First-principles data

Task: estimate the PBEsol result for perovskite-phase SrTiO3 with Ba occupying 1 of the Sr sites in 4 formula units ((001) film biaxially strained by 0%, Pm structure, pseudo-cubic cell with a ≤ b) (remark: not checked against measurements; for one orientation of the dopants; omits the quantum motion that keeps real SrTiO3 non-polar; includes local shifts around the defects).
Answer: average polar shift of Ti in the a direction 0.064 angstrom, average polar shift of Ti in the b direction 0.064 angstrom and average polar displacement of Ti along c 0.059 angstrom

Task: estimate the LDA result for a perovskite cell of 4 SrTiO3 units with co-substitution of 1 Sr by La and 1 Ti by Al (lowest arrangement found, (110) film clamped to the lattice of SrRuO3, space group P1, pseudocubic axes a ≤ b) (remark: not checked against measurements; functionals disagree on how polar it is; for one orientation of the dopants; omits the quantum motion that keeps real SrTiO3 non-polar; includes local shifts around the defects).
Answer: average polar shift of Ti in the a direction 0.001 angstrom, average polar shift of Ti in the b direction 0.010 angstrom and average polar displacement of Ti along c 0.005 angstrom